Simulation summary

formula & symmetry & system & theory & remark & result & lab value \\
\hline
CaTiO3 & Imma & P substituting for O (4-fold site), 1 in 24 & DFT-HSE06 & - & unit cell dimension a 5.524 Å; b-axis length 7.666 Å; unit-cell parameter c 5.503 Å; average nearest-neighbor distance at the 2-coordinate dopant site 2.300 Å; relative change in volume per atom 4.756 % & - \\
YbP & Fm-3m & - & DFT-r2SCAN & - & unit cell dimension a 5.602 Å & a = 5.555 Å (NaCl type) \\
Hf2WTiO8 & C2 & - & DFT-r2SCAN & - & unit cell dimension a 5.558 Å; b-axis length 10.15 Å; unit-cell parameter c 5.557 Å & - \\
Hf$_{4}$TiCN$_{4}$ & I4/m, No. 87 & O$_{\mathrm{N}}$ center, 1 in every 16 substituted & DFT-r2SCAN & - & unit cell dimension a 7.143 Å; unit-cell parameter c 4.481 Å; average nearest-neighbor distance at the 6-coordinate dopant site 2.346 Å; relative change in volume per atom 0.170 % & - \\
MnFe3 & P63/mmc & Ru substituting for Fe, 1 in 18 & DFT-PBEsol & doubtful & unit cell dimension a 4.908 Å; unit-cell parameter c 3.903 Å; average nearest-neighbor distance at the 12-coordinate dopant site 2.467 Å; relative change in volume per atom 1.806 % & - \\
ordered In$_{0.25}$Al$_{0.75}$P$_{0.5}$As$_{0.5}$ & P1, No. 1 & - & DFT-r2SCAN & - & unit cell dimension a 4.011 Å; b-axis length 6.952 Å; unit-cell parameter c 6.969 Å & - \\
TaIr2 & P-1 & - & DFT-r2SCAN & - & unit cell dimension a 3.966 Å; b-axis length 4.810 Å; unit-cell parameter c 5.523 Å; density 20.33 g/cc; mean nearest-neighbor separation 2.721 Å; average distance from Ta to its 12 nearest neighbors 2.810 Å & - \\
ordered In$_{0.5}$Ga$_{0.5}$Se$_{0.875}$Te$_{0.125}$ & P1, No. 1 & - & r2SCAN+D3(BJ) & - & unit cell dimension a 3.916 Å; b-axis length 6.782 Å; unit-cell parameter c 17.19 Å & - \\
tetragonal ZnV$_{2}$O$_{4}$ & - & P$_{\mathrm{Zn}}$ center, 1 in every 4 substituted & DFT-r2SCAN & not the ground state; doubtful & unit cell dimension a 5.891 Å; unit-cell parameter c 8.570 Å; average nearest-neighbor distance at the 4-coordinate dopant site 1.905 Å; relative change in volume per atom 0.895 % & - \\
Rb$_{2}$Po$_{3}$ & Cc, No. 9 & - & DFT-PBEsol & - & unit cell dimension a 8.604 Å; b-axis length 11.69 Å; unit-cell parameter c 8.399 Å & - \\
Ta2O5 & Pmmn & Sb substituting for Ta, 25% Sb & DFT-HSE06 & - & unit cell dimension a 3.840 Å; b-axis length 12.99 Å; unit-cell parameter c 3.834 Å; average nearest-neighbor distance at the 6-coordinate dopant site 1.973 Å; relative change in volume per atom -0.740 % & - \\
MgHf2Ni9 & P4/mmm & W substituting for Hf, 1 in 8 & DFT-PBEsol & - & unit cell dimension a 3.652 Å; unit-cell parameter c 10.87 Å; average nearest-neighbor distance at the 12-coordinate dopant site 2.526 Å; relative change in volume per atom -0.691 % & - \\